Y3Ir in Cmcm / MACE-MPA-0 (machine-learned potential) (remark: without LO-TO splitting) / highest Γ-point phonon frequency 164 cm^-1
Hf2TlN in R3m / MACE-MPA-0 (machine-learned potential) / lowest Γ-point phonon frequency excluding acoustic modes (imaginary reported as negative) 43.79 cm^-1
CdKCO3F in P-6m2, P = 6 GPa / r²SCAN / CBM effective mass 0.44 m_e
HfCr3CN3 in P4/mmm / r²SCAN / theoretical density 8.073 g/cm^3 / mean nearest-neighbor separation 2.148 Å / lattice parameter along the a axis 4.295 Å / unit-cell edge length c 4.332 Å / mean bond length between the Cr site and its 6 nearest neighbours 2.154 Å